DFT results

Calculations on the (001) surface of A15 Fe (Pm-3n) (7.2 Å film) with PBEsol+DMFT yield a largest paramagnetic-state d-shell local moment at long times of 2.857 Bohr magnetons and a largest instantaneous d-electron local moment of 2.954 Bohr magnetons.
With r2SCAN+SOC, we obtain for tetragonal AgZrHf(1 1 0) surface (P4/mmm) (9.0 Å thick layer) an E_surf of 1.94 J/m².